Calculated properties

Q: What does r2SCAN+D3(BJ)-ATM give for Sb4O2S2TeSe in Cm?
A: The excess enthalpy over a mechanical mixture of C2/m Sb2OSSe and C2/m Sb2OSTe is 2.632 meV per atom.